Computed values

Task: estimate the r2SCAN+D3(BJ) result for VZrPt2S8 (P3m1, trigonal) (under 1.5 GPa pressure).
Answer: volume change -3.675 %

Q: What does r2SCAN+rVV10 give for carbon dioxide (P42/mnm, tetragonal) (under 4 GPa pressure) (remark: doubtful)?
A: The volume change is -17.45 %.

Q: What does r2SCAN+D3(BJ) give for C6H8O4 (P1, triclinic) (under 2 GPa pressure) (remark: doubtful)?
A: The volume change is -10.27 %.

Task: estimate the r²SCAN result for Zr8SiC3 (R-3m, rhombohedral) (under 12 GPa pressure).
Answer: volume change -9.202 %

Task: estimate the r²SCAN result for Pb3Ti2O5F4 (I4/mmm, tetragonal) (under 16 GPa pressure).
Answer: volume change -9.725 %

Task: estimate the HSE06 result for ordered AlP0.4As0.6 (I-4m2, tetragonal) (under 2 GPa pressure).
Answer: volume change -2.298 %

Task: estimate the r²SCAN result for CaAg2Se4 (I41/a, tetragonal) (under 4 GPa pressure).
Answer: volume change -10.40 %